With optB86b-vdW, we obtain for the (110) surface of AuSn4 (space group I41/a) (4.4 Å film) (remark: doubtful: it includes the strain energy of another functional's geometry) a surface formation energy of 0.59 J m-2.
Calculations on the (110) face of Sc5CoAg4 intermetallic (space group P4/mmm, no. 123) (6.9 Å thick film) with DFT (r2SCAN) (remark: doubtful) yield a total magnetic moment per atom of 0.08 Bohr magnetons per atom.